r2SCAN gives ZrNbAs (zirconium niobium arsenide) in Pnma an elastic constant C$_{11}$ of 280 GPa, an elastic constant C$_{12}$ of 136 GPa, an elastic constant C$_{13}$ of 84.8 GPa, an elastic constant C$_{22}$ of 246 GPa, an elastic constant C$_{23}$ of 109 GPa and an elastic constant C$_{33}$ of 310 GPa.
r2SCAN predicts that I3 O9 Tl2 in P$\bar{1}$ has an elastic constant C$_{11}$ of 52.5 GPa, an elastic constant C$_{12}$ of 18.4 GPa, an elastic constant C$_{13}$ of 22.8 GPa, an elastic constant C$_{22}$ of 53.7 GPa, an elastic constant C$_{23}$ of 16.4 GPa and an elastic constant C$_{33}$ of 52.8 GPa.
r2SCAN+U gives NiSeO3 in Pnma an elastic constant C$_{11}$ of 193 GPa, an elastic constant C$_{12}$ of 62.2 GPa, an elastic constant C$_{13}$ of 75.0 GPa, an elastic constant C$_{22}$ of 175 GPa, an elastic constant C$_{23}$ of 90.9 GPa and an elastic constant C$_{33}$ of 216 GPa.
r2SCAN+rVV10 predicts that Ag2 F2 O5 P2 in C2/c has an elastic constant C$_{46}$ of -1.4 GPa.